Calculated properties

Rb2BiSbO4 [C2, monoclinic] by r²SCAN -> mean interatomic distance between antimony and its 4 nearest neighbouring atoms 2.084 Å, mean interatomic distance between bismuth and its 4 nearest neighbouring atoms 2.198 Å
InAl4Sb4P [Cm] by r²SCAN -> mean interatomic distance between antimony and its 4 nearest neighbouring atoms 2.698 Å, mean interatomic distance between phosphorus and its 4 nearest neighbouring atoms 2.448 Å